| Formula | Symmetry | Case | Method | Result |
|---|---|---|---|---|
| Cu2GeSe3 | Cmc21 | (100) surface, 17.5 Å film | PBEsol | CBM depth below vacuum 4.41 eV |
| In7GaSe7S | Pm | neutral In vacancy (site 6 of 7), 32-atom cell, from the pure elements | r2SCAN+D3(BJ) | formation energy E_f 2.71 eV |